Computed values

At the r2SCANh level, Na₃Li(SO₄)₂·6H₂O [R3c] shows an incompressibility of 34 GPa.
According to r2SCAN0, H-phase Ti₂CS has an elastic stiffness constant C33 of 410 GPa, an elastic stiffness constant C44 of 175 GPa and an elastic stiffness constant C66 of 114 GPa.
According to PBE0, β-germanium disulfide [P2₁/c] (remark: it relaxed far from the starting structure) has a computed band gap of 4.3 eV. Experiment gives GeS2 (amorphous) an optical gap of 3.2 eV (298 K, approximate).
According to vdW-DF-cx, chalcopyrite-type zinc silicon phosphide has a ΔEf of -0.3 eV per atom. In the lab, it shows a formation enthalpy of -123.9 kJ/mol.